Calculated properties

MgCo2SbO6 in R3 / r²SCAN+U / energy above the convex hull 33 meV per atom / density ρ 5.79 g cm⁻³ / ΔHf (incl. SOC) -1.780 eV/atom